[MS-PBEl] Hf₂TaSSe₅ (Cm, no. 8): DOS near EF (about ±0.2 eV) = 0.320 states/eV per atom
[r²SCAN] As₂Te₃ (R3̄c, no. 167): DOS near EF (about ±0.2 eV) = 0.118 states/eV per atom
[HISS] SnInIrCa (Cmc2₁, no. 36), under 2 GPa: DOS near EF (about ±0.2 eV) = 0.352 states/eV per atom
[DFT-LDA] A15 PtV₃ (Pm3̄n, no. 223), ε_biax = +2% in the (001) plane, all other strains zero: DOS near EF (about ±0.2 eV) = 1.539 states/eV per atom